Computed values

Q: What does r2SCAN with hybrid band edges give for an amorphous Sr₀.₆Sc₀.₄O₁.₂/4H-SiC stack (remark: a learned potential made the glass; this method failed a lab check: barrier for electrons)?
A: The electron barrier from 4H-SiC into Sr₀.₆Sc₀.₄O₁.₂ is 0.099 eV.

Task: estimate the r2SCAN+rVV10 result for NbN(100) [Fm3̄m] on a Sb₂S₃(100) [Pnma] substrate (remark: this method failed a lab check: work of separation).
Answer: work of separation W_sep 1.01 J m⁻²